DFT results

[r²SCAN+rVV10] Si2N2O in non-crystalline form, reaction Si-O + H2O → Si-OH + H-O of one molecule with one Si-O bond, scissile bond of 1.63 Å chosen to give a low-energy transition structure, attacked Si center bearing 3 O and 1 N, departing O 2-fold coordinated by Si with a bond angle of 120° (remark: this method missed its lab check on reaction energies; a learned potential made the glass; the attacked bond doesn't fully break): G(products) − G(reactants) at 25 °C with each gas at 1 bar = -0.19 eV, G(products) − G(reactants) at 400 °C with each gas at 1 bar = 0.44 eV, G(products) − G(reactants) at 900 °C with each gas at 1 bar = 1.24 eV
[r²SCAN] As substituting for Si at the tetragonal WSi2(110)/Ta-terminated WC-type TaN(0001) coincidence interface, 1 solute per 0.71 nm², 4:9 surface unit cell match, twist angle 0.2°, TaN strain 3.1% and 2.3% (remark: not checked against measurements; an idealized interface, with no sites tried inside the TaN; the host has moments that may be an artifact; the conductor would break within itself first): E_seg^surf for solute left on TaN after separation (reference: substitutional site in bulk WSi2, negative if bound) = -2.85 eV
[HSE06-D3(BJ)//r²SCAN+rVV10] Cu2O(100) with bridging OH at an areal density of 5.6/nm², standing in for copper's native oxide, reaction O-H* + AlMe3 → O-AlMe2* + CH4 (AlMe3 = trimethylaluminium), slab cell with a surface area of 1.43 nm² (remark: r2SCAN+rVV10 missed its lab check on barriers): activation barrier from the adsorbed state = 0.52 eV, apparent barrier (transition state vs. separated reactants) = -0.98 eV
[GGA-PBEsol] Rh, (V(Rh) + Re(Rh)) complex, most stable configuration on the diffusion path (remark: a rival form or path lies close; this method missed its lab check): algebraically smallest eigenvalue of P_ij, the elastic dipole tensor (positive if the crystal expands) = -7.3 eV, second-largest principal component of the elastic dipole tensor (positive if the defect expands the lattice) = -7.3 eV, largest principal value of the elastic dipole tensor (positive for lattice expansion) = -7.2 eV
[TASK] substitutional N on an O site with added H near the amorphous HfO2/amorphous InGa3Zn2O8 interface, at a depth of 6.4 Å in amorphous InGa3Zn2O8 from interface 1 (remark: one site in one model; shallow levels aren't counted; the passivant doesn't stay bonded at the defect; includes a wider rearrangement of the stack; its depth differs with its charge): most stable defect charge state with the Fermi energy at the amorphous InGa3Zn2O8 valence-band edge = 2 e, stable defect charge for the Fermi level at the bottom of the conduction band of amorphous InGa3Zn2O8 = 0.00 e
[CCSD(T)//ωB97X-D3(BJ)] gaseous RuF2(OH), name: difluoro(hydroxo)ruthenium (remark: not checked against measurements): IP_ad = 9.75 eV, vertical EA = 2.19 eV
[ωB97M-V without VV10//ωB97X-D3(BJ)] gaseous WF3Cl3, name: trichlorotrifluorotungsten: dipole moment = 0.79 D
[ωB97M-V//ωB97X-D3(BJ)] the gas-phase silylation Pt(CH3)2(cod) + Si2H6 → Pt(SiH3)(CH3)(cod) + SiH3CH3, cod: 1,5-cyclooctadiene: Eckart κ(T) for the highest transition state at T = 100 °C = 1, Eckart κ(T) for the highest transition state at T = 200 °C = 1, Eckart κ(T) for the highest transition state at T = 300 °C = 1, Eckart κ(T) for the highest transition state at T = 400 °C = 1
[ωB97M-V/C-PCM//B3LYP-D4] reaction in which H2SO4 cleaves the Ti–N bond of Ti(OH)3-NHTi(OH)3, a model fragment of an oxidised titanium nitride surface, in an aqueous medium, route starting with metal binding of the new group, in 1 M pre-associated etchant with 3 extra explicit solvent waters (remark: this method missed its lab check; the change with temperature is unreliable; rough, as its top isn't a saddle; the metal has fewer neighbors than in many solids, so may react far more easily than its film; the metal may hold too few waters; ωB97M-V's barriers on metals are below measured ones; forms with a further bridge, which can be much lower, were left out): log10 of the pseudo-first-order Eyring rate constant per bond in s⁻¹ at 80 °C and 1 mol/L preassociated etchant = 6.0, log10 of the pseudo-first-order Eyring rate constant per bond in s⁻¹ at 160 °C and 1 mol/L preassociated etchant = 7.6
[harmonic transition-state theory on RPBE//rev-vdW-DF2] the reaction SiF* + H* → HF* + Si* on Ir(111): log10(k_f/s⁻¹) at 200 °C, per site at unit coverages = -10.9, log10(k_f/s⁻¹) at 300 °C, per site at unit coverages = -6.7, log10(k_f/s⁻¹) at 400 °C, per site at unit coverages = -3.7, log10(k_rev/s⁻¹) at 300 °C, per site at unit coverages = 8.5
[RPBE//r²SCAN+rVV10] clean Si(001)-2×1, with its top layer of Ge, reaction Ga (second layer) + Ge (top layer) → Ga (top layer) + Ge (second layer) (direct exchange between the top two layers; the two bonded atoms swap places directly, with no adatom or vacancy to help), 2.36 nm² cell (remark: not checked against measurements): activation barrier from an intermediate = 0.67 eV, barrier for the reverse reaction = 1.35 eV
[RPBE] Nb, (V(Nb) + Mo(Nb)) complex, most stable configuration on the diffusion path (remark: a rival form or path lies close; the same calculation in PBEsol missed its lab check): algebraically smallest eigenvalue of P_ij, the elastic dipole tensor (positive if the crystal expands) = -10.8 eV, second-largest principal component of the elastic dipole tensor (positive if the defect expands the lattice) = -10.7 eV, largest principal value of the elastic dipole tensor (positive for lattice expansion) = -10.7 eV